Computed values

We ran r2SCAN + T-matrix and Boltzmann transport on In-site Au in Ga1 In1 O4 Zn1 in No. 160 (ordered model, charge +2, no free-carrier scattering, 1e20 defects/cm³) (remark: this method missed its lab check on dopants that give free carriers; the defect's scattering is probably a little low; the change in the bonds probably reaches beyond the atoms calculated; the real, disordered material conducts heat much less well) and found that its mean phonon-defect scattering rate (0.5 THz) is 0.032 ns⁻¹, its mean phonon-defect scattering rate (1 THz) is 0.44 ns⁻¹, its mean phonon-defect scattering rate (1.5 THz) is 2.3 ns⁻¹, its mean phonon-defect scattering rate (2 THz) is 11 ns⁻¹, its mean phonon-defect scattering rate (3 THz) is 54 ns⁻¹ and its mean phonon-defect scattering rate (4 THz) is 77 ns⁻¹.

When the reaction imidazole → N2C3H3* + H* (by N-H scission, opening one of the surface's Si-O bonds) on methylated amorphous SiO2 as a model for SiOCH, with 2.8 Si–CH3 nm⁻² and 1.4 OH nm⁻² (1.45 nm² cell) is calculated with optB88-vdW//r2SCAN+rVV10 (remark: r2SCAN+rVV10 missed its lab check on barriers; a lower path may exist; one patch of a glass that a learned potential made; the slab may have a lower form), the activation barrier (from the adsorbed state) is 2.60 eV and the transition-state energy (relative to the separated reactants) is 1.40 eV.